L12 SnPt₃ (No. 221), (110)-plane biaxial strain: -2.25% / DFT (PBE) / min. optical phonon freq. at Γ (imag. as negative): 69.55 cm⁻¹
ordered W₀.₅Mo₀.₅Se₀.₅Te₁.₅ (No. 156), at 3 GPa / rev-vdW-DF2 / min. optical phonon freq. at Γ (imag. as negative): 33.40 cm⁻¹
AlInLaScO₆ (No. 146) / SevenNet-l3i5 (machine-learned potential) / min. optical phonon freq. at Γ (imag. as negative): 114.6 cm⁻¹
Sc6Cr2CN (Fm-3m) / DFT (PBE) / min. optical phonon freq. at Γ (imag. as negative): -42.45 cm⁻¹